Crystal  Symmetry  System  Functional  Remark  CBM depth below vacuum [eV]
Rb2Zn3S4(001) surface  #72  outermost layer half a plane of Rb, subsurface 2 S, from the bulk band edges  hybrid DFT (HSE06)  -  -0.60
C4H12N2O10P2V2  P21/c  (001) surface, ending in half a plane of H over 2 H and VO, from the bulk band edges  hybrid DFT (HSE06)  -  2.13
BaO3  Aea2  (011) surface, ending in half a plane of O over Ba, from the bulk band edges  hybrid DFT (HSE06)  -  0.08
NaCdVO4(100) surface  #63  outermost layer O, subsurface NaCdVO2, from the bulk band edges  hybrid DFT (HSE06)  -  2.86
CaFe2O4-type SrY2O4(100) surface  -  outermost layer half a plane of Sr, subsurface O, from the bulk band edges  hybrid DFT (HSE06)  -  -0.81
CuNb2O6  Pbcn  (001) surface, ending in O over O and O, from the bulk band edges  DFT (r2SCAN)  -  5.44
Tb3Cu3Sb4(211) surface  #220  outermost layer Cu, subsurface Sb, from the bulk band edges  DFT (r2SCAN)  4f levels left out  4.67
CaGeF6(01-12) surface  #148  outermost layer F, subsurface 2 F, from the bulk band edges  DFT (r2SCAN)  -  2.90
ordered Sr0.5Ca0.5O(101) surface  #141  outermost layer SrO, subsurface CaO, from the bulk band edges  hybrid DFT (HSE06)  -  -0.80
Sr3Se2S(10-11) surface  #164  outermost layer half a plane of Sr, subsurface Se, Sr and S, from the bulk band edges  r²SCAN+rVV10  -  1.78
MgFe2O4(100) surface  #63  outermost layer MgFe2O4, subsurface MgFe2O4, from the bulk band edges  hybrid DFT (HSE06)  -  4.09
CaLa2O4(100) surface  #62  outermost layer half a plane of Ca, subsurface O, from the bulk band edges  DFT (r2SCAN)  -  0.67
Ba4Zr3TiO12(101) surface  #123  outermost layer half a plane of BaO, subsurface ZrO2 and BaO, from the bulk band edges  DFT (r2SCAN)  -  2.31
LaSiO3F(10-10) surface  #190  outermost layer 2 O, subsurface 2 La, from the bulk band edges  DFT (r2SCAN)  -  0.67
strontianite (SrCO3)  #62  (100) face, outermost layer CO3, subsurface 2 Sr, from the bulk band edges  DFT (r2SCAN)  -  1.16
β-BaMo2TeO9(001) surface  -  outermost layer O, subsurface Te, from the bulk band edges  hybrid DFT (HSE06)  -  4.69
BaY2O4  Fd-3m  (100) surface, ending in half a plane of Ba over 2 O, from the bulk band edges  DFT (r2SCAN)  -  0.60
Na2LiGaAs2(130) surface  #64  outermost layer Na, subsurface As, Na, LiGa, As, Na and As, from the bulk band edges  DFT (r2SCAN)  -  1.84
Ag2FeSnSe4(110) surface  #31  outermost layer Sn, subsurface Se, from the bulk band edges  hybrid DFT (HSE06)  -  5.05
AgAlTeS(011) surface  #24  outermost layer Ag, subsurface Te, from the bulk band edges  r²SCAN+rVV10  -  4.00
BaGe7P12(02-21) surface  #148  outermost layer P, subsurface P, from the bulk band edges  DFT (r2SCAN)  -  3.82
GdBiO4  P21/c  (10-1) surface, ending in half a plane of O over 2 O, half a plane of O and Bi, from the bulk band edges  hybrid DFT (HSE06)  -  5.67
Gd3BiO7(001) surface  #2  outermost layer half a plane of Bi, subsurface 2 O, from the bulk band edges  hybrid DFT (HSE06)  -  3.28
MgCdSi2P4(110) surface  #82  outermost layer P, subsurface MgSi, from the bulk band edges  hybrid DFT (HSE06)  -  3.72